We ran PET-MAD-S 1.6 (machine-learned potential) on Al2PAs in R3m (at 1 GPa) and found that its V/N is 21.4 Å³/atom.
We ran DFT-PBE on a 2D form of Sb2Se3 (+1% in-plane biaxial strain) and found that its E_vac − E_VBM is 5.25 eV.
When LaBaAlTiO6 in F-43m, cubic is calculated with PW91, the calculated energy gap is 2.84 eV.
We ran DFT-PBEsol on Sn2SSe in P4/mmm, tetragonal and found that its elastic modulus C44 is 18.57 GPa.